Calculated properties

formula, system, functional, remark, result
"substrate-free HfO2 film with a thickness of 12 cation layers, cut parallel to the (011) plane of the polar Pca21 crystal", "P along c, 1 F⁻ adsorbed on the P+ surface and 1 F substituting for O on the P− surface per 37 Å²", r2SCAN+rVV10, not checked against measurements, cation layer 1 effective coordination number (layers numbered from the +P face) 5.5; cation layer 2 effective coordination number (layers numbered from the +P face) 6.5; cation layer 3 effective coordination number (layers numbered from the +P face) 6.8; cation layer 4 effective coordination number (layers numbered from the +P face) 6.7; cation layer 5 effective coordination number (layers numbered from the +P face) 6.8; cation layer 6 effective coordination number (layers numbered from the +P face) 6.8
"substrate-free ZrO2 film with a thickness of 8 cation layers, cut parallel to the (101) plane of the polar Pca21 crystal", "c as the polar axis, 1×2 slab, 1 O²⁻ removed from the negative side and placed on the positive side in each 74 Å² cell", r2SCAN+rVV10, not checked against measurements, cation layer 1 effective coordination number (layers numbered from the +P face) 4.8; cation layer 2 effective coordination number (layers numbered from the +P face) 6.4; cation layer 3 effective coordination number (layers numbered from the +P face) 6.8; cation layer 4 effective coordination number (layers numbered from the +P face) 6.8; cation layer 5 effective coordination number (layers numbered from the +P face) 6.8; cation layer 6 effective coordination number (layers numbered from the +P face) 6.7
a free-standing (11-20) film of 10 cation layers cut from wurtzite (P63mc) ZnO, with 3 H2O taken up on each face per 29 Å² cell, r2SCAN+rVV10, not checked against measurements, "layer-resolved ECoN averaged over both slab faces, cation layer 1 from the surface 3.9; layer-resolved ECoN averaged over both slab faces, cation layer 2 from the surface 4.0; layer-resolved ECoN averaged over both slab faces, cation layer 3 from the surface 4.0; layer-resolved ECoN averaged over both slab faces, cation layer 4 from the surface 4.0; layer-resolved ECoN averaged over both slab faces, cation layer 5 from the surface 4.0"
"substrate-free Hf0.5Zr0.5O2 film with a thickness of 8 cation layers, cut parallel to the (110) plane of the polar Pca21 crystal", "polar axis c, Hf and Zr in alternate planes, with 1 × (3 O replaced by 2 N) on each face per 37 Å² cell", r2SCAN+rVV10, not checked against measurements, effective coordination number (ECoN) of cation layer 1 from the higher-vacuum-level surface 4.9; effective coordination number (ECoN) of cation layer 2 from the higher-vacuum-level surface 6.1; effective coordination number (ECoN) of cation layer 3 from the higher-vacuum-level surface 6.8; effective coordination number (ECoN) of cation layer 4 from the higher-vacuum-level surface 6.6; effective coordination number (ECoN) of cation layer 5 from the higher-vacuum-level surface 6.6; effective coordination number (ECoN) of cation layer 6 from the higher-vacuum-level surface 6.7